DFT results

| compound | system | functional | remark | result |
|---|---|---|---|---|
| amorphous SiO2 with a surface OH concentration of 4.1 per nm² | reaction O-SiH2(NEt2)* → O-SiH2(NHEt)* + CH2=CH2 (alkene elimination; following O-H* + SiH2(NEt2)2 → O-SiH2(NEt2)* + HNEt2; the grafted Si is bonded to one O of the surface), 1.45 nm² cell | transition-state theory on r²SCAN+rVV10 | not checked against measurements; one patch of a glass that a learned potential made | decadic logarithm of the kinetic constant for passing over the barrier, k in s⁻¹, at 100 °C -11.7; decadic logarithm of the kinetic constant for passing over the barrier, k in s⁻¹, at 200 °C -6.5; decadic logarithm of the kinetic constant for passing over the barrier, k in s⁻¹, at 300 °C -3.0; decadic logarithm of the kinetic constant for passing over the barrier, k in s⁻¹, at 400 °C -0.6 |
| otherwise H-terminated Si(001)-(2×1) with nonrebonded SB steps | reaction GeH4(g) → GeH3* + H* (dissociative adsorption) at two neighbouring atoms of a step's edge (bare Si and bare Si), 4.73 nm² cell | transition-state theory on HSE06-D3(BJ)//r²SCAN+rVV10 | r2SCAN+rVV10 missed its lab check on barriers; a spin crossing wasn't calculated | log10 of the surface reaction rate constant in s⁻¹, starting from the adsorbed state, at 800 °C 10.5 |